intermetallic CoNi$_2$Cu$_3$Al$_6$ (No. 65), neutral Al antisite on the Cu site (next to 8 Al, 3 Cu and 3 Ni), supercell size: 24 atoms, reference: pure elements by DFT-r2SCAN → E$_f$ 1.1 eV
Zr$_8$C$_3$N$_5$ (No. 8), neutral vacant Zr site (site 3 of 8), supercell size: 48 atoms, reference: pure elements by r²SCAN+rVV10 → E$_f$ 5.5 eV
aluminum oxide (No. 8), neutral vacant O site (3-fold site), O-rich case, periodic cell with 30 atoms by DFT-HSE06 (remark: doubtful: it includes the strain energy of another functional's geometry) → E$_f$ 6.9 eV
intermetallic Mg$_8$In (No. 139), neutral B interstitial, Mg-rich case, periodic cell with 27 atoms by DFT (LDA) (remark: doubtful: it includes the strain energy of another functional's geometry) → E$_f$ 1.4 eV
intermetallic TiRhPdCu (No. 47), neutral vacant Ti site, supercell size: 32 atoms, reference: pure elements by PET-MAD-S 1.6 (machine-learned potential) → E$_f$ 2.7 eV
intermetallic Mg$_3$Gd (No. 225), neutral vacant Gd site, Mg-rich case, periodic cell with 32 atoms by DFT-PBEsol (remark: not the ground state) → E$_f$ 0.3 eV
Ge$_5$Si$_5$C$_2$ (No. 1), neutral vacant Ge site (site 1 of 5), supercell size: 48 atoms, reference: pure elements by r²SCAN+SOC (remark: doubtful: it includes the strain energy of another functional's geometry) → E$_f$ 0.3 eV
intermetallic HfAuAl (No. 194), neutral vacant Hf site, supercell size: 36 atoms, reference: pure elements by PET-OMat-S (machine-learned potential) (remark: doubtful: the cell's symmetry or starting geometry may have kept it from a lower structure) → E$_f$ 1.2 eV
rubidium potassium cadmium arsenide RbKCd$_2$As$_2$ (No. 99), neutral vacant K site, supercell size: 24 atoms, reference: pure elements by DFT (LDA) (remark: doubtful: it includes the strain energy of another functional's geometry) → E$_f$ 1.8 eV
Al$_4$AsSb$_3$ (No. 156), neutral Sb antisite on the As site, supercell size: 72 atoms, reference: pure elements by MS0 (remark: doubtful: it includes the strain energy of another functional's geometry) → E$_f$ 0.5 eV
scandium cobalt chloride Sc$_7$CoCl$_{12}$ (No. 148), neutral Cl self-interstitial, supercell size: 40 atoms, reference: pure elements by GAM (remark: doubtful: it includes the strain energy of another functional's geometry) → E$_f$ -0.6 eV
Sc3Cu2Al7 (C2/m), neutral Sc vacancy (16-fold site), 36-atom cell, from the pure elements by MACE-MPA-0 (machine-learned potential) → E$_f$ 2.6 eV